formula, symmetry, theory, formation enthalpy [eV/atom]
Sn2SiGeO8, Immm, DFT (PBEsol), -1.89